We ran N12 on Bi substituting for Te (site 4 of 4) in Cd5HgS2Te4 (P3m1) (1 in 12) and found that its energy of substitution is 1.74 eV.
When a gold atom occupying an iridium lattice site (AuIr) (next to 3 Co and 9 Ir) in Ir3Co (No. 12) (sublattice concentration 1/27) is calculated with DFT-r2SCAN (remark: doubtful: it includes the strain energy of another functional's geometry), the energy of substitution is 1.08 eV.
When Cr substituting for Ga (site 1 of 2) in gamma-GaSe (R3m) (1 in 14) is calculated with MACE-MPA-0+D3(BJ) (machine-learned potential), the energy of substitution is 1.86 eV.
We ran r²SCAN+D4 on Al substituting for Zn in CdZnO2 (I-42d) (1 in 8) and found that its energy of substitution is -3.92 eV.
When Pb substituting for In in Ti3Ir4In (P4/mmm) (1 in 4) is calculated with DFT-PBEsol, the energy of substitution is 1.32 eV.
When Au substituting for Pb (site 1 of 4) in Pb4Sn3S6Se (Cm) (1 in 12) is calculated with DFT-PBEsol (remark: doubtful), the energy of substitution is 1.57 eV.
When an indium atom occupying a magnesium lattice site (InMg) (8-fold site) in Mg4Ag3Ga (No. 123) (sublattice concentration 1/16) is calculated with PET-OMAD-S (machine-learned potential), the energy of substitution is 0.27 eV.
We ran DFT-PBEsol on an iridium atom occupying a rhodium lattice site (IrRh) (next to 1 Au and 6 La) in La6Rh2CoAu (No. 146) (sublattice concentration 1/8) and found that its energy of substitution is -0.06 eV.
When Si substituting for Te in HgTe (F-43m) (1 in 27) is calculated with DFT-PBEsol, the energy of substitution is 1.58 eV.
When an indium atom occupying a zinc lattice site (InZn) (site 1 of 3) in Ba2PdZn4Ge3 (No. 21) (sublattice concentration 1/12) is calculated with DFT-r2SCAN (remark: doubtful: it includes the strain energy of another functional's geometry), the energy of substitution is 0.08 eV.
We ran MACE-MPA-0 (machine-learned potential) on Ni substituting for Co in CoPd3Si4 (Pm) (1 in 4) and found that its energy of substitution is 0.07 eV.
We ran DFT-PBEsol on a silicon atom occupying a vanadium lattice site (Si_V) in D022 VPt3 (No. 139) (sublattice concentration 1/8) and found that its energy of substitution is 0.75 eV.